crystal, symmetry, case, functional, remark, result
adsorbed NbCl5 on amorphous Al2O3 at an OH coverage of 7.2 groups per nm², -, "coverage 0.90 per nm², intact", HSE06-D3//r2SCAN+rVV10, "not checked against measurements; one small patch, and a learned potential made the glass; the surface is metastable, as it has a lower form", adsorption energy E_ads (negative = exothermic) -2.09 eV
alpha-quartz SiO2, No. 154, "Sc_Si center, charge 0, spin 1/2, about C1 symmetry, nucleus: O with 1 Si at 1.59 Å and 1 Sc at 1.91 Å, 2.94 Å from the atom with the most spin", r2SCAN on HSE06 geometries, "HSE06, which gave the structure, may spread the hole too far", spin density integrated over the atom's Voronoi cell 0.126 electrons